First-principles data

crystal	method	result
I41md TaAs(101) on F-43m InSb(110)	r2SCAN+rVV10	shortest nearest-neighbor distance across the interface 2.64 angstrom; interface dipole (ID) 0.30 eV
AlNbO₄(001) [C2/m] with an AlInAs₂(001) [P-4m2] [zincblende (100)] overlayer	r2SCAN+rVV10	ideal work of separation 0.51 J/m2; shortest nearest-neighbor distance across the interface 2.36 angstrom; interface dipole (ID) 0.60 eV